Computed values

AgMg$_2$InS$_4$(110) slab [Pmn2$_1$]; r2SCAN+rVV10; VBM depth below vacuum: 6.14 eV
Ba$_2$Cu(AsO$_4$)$_2$ [C2/m]; HSE06, on the structure from r2SCAN; ion-clamped dielectric constant: 2.81
V$_5$C$_2$(011) slab [P$\bar{1}$]; DFT-r2SCAN; workfunction: 3.55 eV
ZrTi2Fe9 [R-3m]; r2SCAN+DMFT at 600 K with a fixed double counting, paramagnetic, with an assumed rate for phonons; DMFT resistivity at 600 K: 90 micro-ohm cm
lithium hexafluoroantimonate [R$\bar{3}$]; optB86b-vdW; mass per unit volume: 3.94 g/cm3; decomposition energy (negative if stable): -140 meV/atom
CaSe [F-43m]; DFT-r2SCAN; calculated minimum direct band gap: 3.79 eV [observed: CaSe (NaCl structure, Fm-3m): smallest direct gap = 4.9 eV (2 K, at X)]
In$_2$AlN$_3$ [Cm]; DFT-r2SCAN; net spin moment: 0.00 Bohr magnetons per atom
TlBa$_2$FeO$_5$(021) slab [Cmc2$_1$]; r2SCAN+U (remark: may be polar); E$_{surf}$: 0.86 J/m^2
Tb5ZnTe4 [I4/m]; r2SCAN+rVV10; formation energy per atom: -1.36 eV atom⁻¹
Cu2MnSe4 [Imma]; DFT-r2SCAN; mean atomic volume: 19.7 Å3/atom
CaMn$_2$SnO$_6$ [R3]; r2SCAN+U; thermal-conductivity-weighted median phonon mean free path Λ$_{50}$ at 300 K (Boltzmann transport, r2SCAN with Hubbard U): 47.8 nm; 4-phonon to total scattering rate ratio τ$_{4ph}$⁻¹/τ$_{tot}$⁻¹ for heat-carrying modes (phonon BTE, r2SCAN+U, 300 K): 5.0 %
L12 Mg3In [Pm-3m], (221) surface; DFT-r2SCAN; E$_{surf}$: 0.67 J/m^2
tetragonal strontium bismuth tantalate; r2SCANh, of the electrons alone, at long wavelengths; birefringence δ: 0.094; n: 2.270 [observed: SrBi2Ta2O9 (Cmc21): refractive index = 2.25 (film, at 1064 nm)]
FeIrO$_4$ [P2/c]; DFT-r2SCAN; largest local moment: 3.56 μ_B; magnetisation μ$_{0M}$: 0.60 T; spin polarization ratio at the Fermi energy (absolute value): 71 %; energy gain of the FM state over the most stable alternative spin configuration: 67 meV per magnetic atom
Co2FeGa [Fm-3m]; r2SCAN, for the best-conducting or the mean polarisation; energy of the lowest-lying plasmon mode for the most conducting or the mean polarization: 1.14 eV
barium squarate [I4/mcm]; DFT-r2SCAN; net spin moment: 0.00 Bohr magnetons per atom
Na$_5$GaGe$_2$ [Ibam]; DFT-HSE06; calculated E$_{gap}$: 0.00 eV
InSbTe [Pnma]; r2SCAN+rVV10; K$_0$: 25 GPa
ZnBe$_2$Te$_3$ [Cc], start: r²SCAN; GW (G0W0@r2SCAN); calculated E$_{gap}$: 3.12 eV
Ir5Ge7 [I4mm]; DFT-r2SCAN; K$_0$: 188 GPa
ferroelectric lithium niobate [R3c]; r2SCANh; calculated minimum direct band gap: 4.96 eV; calculated E$_g$ (with SOC): 4.85 eV; mass per unit volume: 4.68 g/cm3; decomposition energy (negative if stable): -28 meV/atom [observed: smallest direct gap = 4.0 eV (single crystal, 298 K, direct transition), band gap = 4.0 eV (trigonal), density = 4.64 g/cm³ (298 K)]
LaIn$_3$(211) slab [Pm$\bar{3}$m]; DFT-r2SCAN; workfunction: 3.58 eV
Sc$_3$Zn$_3$O [Fd$\bar{3}$m]; DFT-r2SCAN; net spin moment: 0.00 Bohr magnetons per atom
Sr2IrO5 [Pnma]; DFT-HSE06; calculated E$_{gap}$: 1.96 eV
InGa$_2$AlO$_6$ [Pna2$_1$]; TASK; calculated E$_{gap}$: 4.14 eV
CaBeO2 [P3121], (11-21) surface; DFT-r2SCAN; E$_{surf}$: 1.43 J/m^2
TlScMo$_2$O$_8$ [P$\bar{3}$m1]; r2SCAN+rVV10; mass per unit volume: 4.46 g/cm3; decomposition energy (negative if stable): 20 meV/atom; energy of cohesion: 5.84 eV atom⁻¹
ordered ScSe$_{0.8}$S$_{0.2}$(01$\bar{1}$8) slab [R$\bar{3}$m]; DFT-r2SCAN; workfunction: 3.07 eV
Ga$_8$BiAs$_7$ [F$\bar{4}$3m]; r2SCAN+rVV10; elastic shear modulus: 43 GPa; E-modulus: 108 GPa
SrAlSiN$_3$ [P2$_1$]; G0W0@r2SCAN; calculated difference between the direct and fundamental G0W0 band gaps without excitonic effects: 0.07 eV
ruthenium diboride [Pmmn]; DFT-r2SCAN; r2SCAN electron-phonon resistivity at 300 K in the lowest-resistivity direction: 23.01 micro-ohm cm; ratio of the largest to the smallest principal resistivity calculated with r2SCAN: 1.69; electrical resistivity due to phonon scattering at 77 K, calculated with Ziman's formula and the r2SCAN functional: 2.83 micro-ohm cm; temperature coefficient of resistivity (TCR) due to electron-phonon scattering at 300 K, calculated with r2SCAN: 0.425 % per K; Drude relaxation time at 300 K (r2SCAN): 13.0 fs; unscreened plasma frequency ω$_p$ from the r²SCAN functional: 3.65 eV
CaLaGa$_3$S$_7$ [P2$_1$]; the Bethe-Salpeter equation for an X-ray absorption spectrum (on r2SCAN's bands) (remark: at one of S's 7 sites); Bethe–Salpeter S 1s photoabsorption cross section at the lowest-energy peak: 0.24 Mb